First-principles data

Ta2AlC MAX phase in P63/mmc, -1% biaxial strain in the (11-20) plane / PET-MAD-S 1.6 (machine-learned potential) (remark: without LO-TO splitting) / ω<sub>max</sub>(Γ) 621 cm^-1
AgI in No. 225 / DFT (PBEsol) / arithmetic mean of the Voigt and Reuss shear moduli 13.95 GPa / modulus of elasticity (Hill average) 38.10 GPa / single-crystal elastic constant C11 73.99 GPa / single-crystal elastic constant C12 33.59 GPa / single-crystal elastic constant C44 10.85 GPa / highest Γ-point phonon frequency of the simulation cell 109.5 cm^-1; vs measured: AgI (β, P63mc): shear modulus = 4.4 GPa, Young's modulus = 12 GPa
Ga4N3As in P3m1, +3% uniaxial strain along [1-100], other dimensions held / HSE06 hybrid DFT / density of states within about 0.2 eV of the Fermi energy 0.051 states/eV per atom / total energy per atom referenced to zero strain 9.187 meV/atom / longitudinal stress in uniaxial tension (+) or compression (−) 6.872 GPa
ZrSnO<sub>4</sub> in No. 65, P = 2 GPa / optB88-vdW (remark: without LO-TO splitting) / ω<sub>max</sub>(Γ) 753 cm^-1